First-principles data

r²SCAN predicts that ordered InAs$_{0.5}$Sb$_{0.5}$ (P$\bar{4}$m2, no. 115) has an atomic volume of 31.8 Å^3/atom.
GGA-PBEsol gives ordered Si$_{0.25}$Ge$_{0.75}$ (C2/m, no. 12) an atomic volume of 22.2 Å^3/atom.